Simulation summary

- Mn-Pd-Bi compound Mn<sub>2</sub>Pd<sub>9</sub>Bi (P4/mmm): DFT-r2SCAN mean atomic volume 15.6 Å³ per atom
- ScCo2Si2 (I4/mmm), double counting: fixed, bands: pbesol, kelvin: 600: PBEsol+DMFT at 600 K with a fixed double counting DMFT magnetic-ion character of the band-edge states (lesser of the two edge values, 0 if there is no gap or a broad band defines it) 0.00 %
- BeCaHP (P3m1), (11-20) facet: DFT-r2SCAN ionization energy 4.74 eV
- ZrFe5Si3 (P21/m), (10-1) surface: DFT-r2SCAN E<sub>surf</sub> 2.10 J m-2
- chalcopyrite magnesium germanium phosphide: r2SCAN+rVV10 modulus of rigidity 34 GPa, Young modulus 89 GPa
- Ba<sub>2</sub>F<sub>2</sub>O<sub>2</sub> (C2/m): DFT-r2SCAN bulk modulus K 67 GPa
- Cd<sub>3</sub>STe<sub>2</sub> (Imm2): r2SCAN+rVV10 total magnetic moment per atom 0.00 μ_B/atom
- gallium molybdenum oxide (Ga<sub>2</sub>MoO<sub>6</sub>) (P4<sub>2</sub>/mnm): DFT-HSE06 calculated lowest direct bandgap 2.00 eV
- strontium palladium arsenide (Sr<sub>3</sub>Pd<sub>4</sub>As<sub>4</sub>) (Pmmm): DFT-r2SCAN modulus of rigidity 37 GPa, Young modulus 96 GPa
- Hf-Ag-Sn compound Hf<sub>5</sub>AgSn<sub>3</sub> (P6<sub>3</sub>/mcm): DFT-r2SCAN calculated band-gap energy 0.00 eV
- CrB-type scandium monosilicide: DFT-HSE06 HSE06 bulk modulus 110 GPa, HSE06 shear modulus G 79 GPa, Young's modulus calculated with HSE06 191 GPa
- strontium lanthanum oxide (Sr<sub>2</sub>La<sub>2</sub>O<sub>5</sub>) (Cmcm): DFT-r2SCAN total magnetic moment per atom 0.00 μ_B/atom
- Ta4Fe4Si7 (I4/mmm), (100) surface: DFT-r2SCAN E<sub>surf</sub> 2.11 J m-2
- OSiSr<sub>3</sub> (Pnma): DFT-r2SCAN modulus of rigidity 36 GPa, Young modulus 87 GPa
- Tl-Bi compound Tl<sub>3</sub>Bi (P6<sub>3</sub>/mmc): r2SCAN+rVV10 mean atomic volume 30.7 Å³ per atom
- omega-zirconium (P6/mmm), (10-12) facet: DFT-r2SCAN work function Φ 3.54 eV [experimental value: Zr (P63/mmc): work function = 4 eV (polycrystal, preferred literature value)]
- strontium bismuth telluride (Sr<sub>2</sub>Bi<sub>2</sub>Te<sub>5</sub>) (P-3m1): r2SCAN+rVV10 ΔE<sub>f</sub> -1.02 eV atom⁻¹
- Mn-Fe-Ga compound MnFeGa<sub>2</sub> (P4/mmm): DFT-r2SCAN modulus of rigidity 65 GPa, Young modulus 165 GPa
- strontium calcium phosphide (Sr<sub>2</sub>CaP<sub>4</sub>) (Fdd2): DFT-r2SCAN total magnetic moment per atom 0.00 μ_B/atom
- tetragonal Mn<sub>2</sub>RhSn: DFT-r2SCAN modulus of rigidity 57 GPa, Young modulus 148 GPa
- D019 InTi<sub>3</sub>: PBEsol+DMFT at 600 K with a fixed double counting, paramagnetic band gap of the paramagnetic state from DMFT 0.0 eV, correlation-induced mass enhancement calculated with DMFT 1.32, coefficient of the T-linear electronic heat capacity per formula unit in DMFT 11.5 mJ/(mol K²), maximum DMFT instantaneous local moment √⟨m_z²⟩ 1.69 μB, maximum persistent local moment μ<sub>loc</sub> (one Cartesian component, paramagnetic DMFT) 0.25 μB
- Ag<sub>2</sub>S<sub>2</sub>SnTe (Cmc2<sub>1</sub>): r2SCAN+rVV10 ΔE<sub>f</sub> -0.22 eV atom⁻¹
- Ag<sub>2</sub>S<sub>3</sub>Te (Cc): DFT-r2SCAN bulk modulus K 29 GPa
- thiospinel magnesium thiochromite: DFT-r2SCAN bulk modulus K 88 GPa